Computed values

Within DFT (LDA), Ca5CoO6 (space group #12) (remark: doubtful) is found to have a calculated max. energy gap near EF of 0.940 eV.

A (0001)-cut slab of cobalt (Co) (about 15 Å thick, with Ni for the outermost Co) was studied in DFT-r2SCAN, where its net spin moment equals 1.70 μB per atom.

Within DFT-PBEsol, Fr4OCl2 (space group #139) is found to have a V/N of 42.2 Å³ per atom.

Within DFT-r2SCAN, TiVMo6 (space group #123) is found to have a lattice parameter a of 4.421 Å and a unit-cell parameter c of 6.258 Å.